First-principles data

| compound | space group | functional | bulk elastic modulus [GPa] |
|---|---|---|---|
| Co₈Au | I4/mmm | r2SCAN meta-GGA | 203 |
| Ni6Ag3Cd2In13 | Amm2 | r2SCAN meta-GGA | 88 |
| BiSiAsO₅ | P1̄ | r2SCAN meta-GGA | 16 |
| LuHf2Pt3SnGeBi | C2221 | r2SCAN meta-GGA | 134 |
| SrS₂O₇ | Pa3̄ | r2SCAN meta-GGA | 39 |
| Ba₃PtO₄ | Cmm2 | r2SCAN meta-GGA | 90 |
| Li₂CaMg₂HfN₄ | P3̄m1 | r2SCAN+rVV10 | 130 |
| DyRuB₂ | Pnma | DFT (PBEsol) | 202 |
| Th2O2S | P-3m1 | DFT (PBEsol) | 158 |
| BaTa₂S₄ | Pbcm | r2SCAN+rVV10 | 87 |
| ZrSn₃O₈ | P2/m | r2SCAN meta-GGA | 208 |
| Ag₄TiSiS₆ | P3 | r2SCAN meta-GGA | 74 |
| YCr₄C₄ | I4/m | r2SCAN meta-GGA | 200 |
| TiTa₆Fe₆ | R3̄m | r2SCAN meta-GGA | 196 |
| MgGe(SO₄)₃ | R3c | r2SCAN meta-GGA | 77 |
| Ra₂FeCu₃As₄ | P4₂/mcm | r2SCAN meta-GGA | 61 |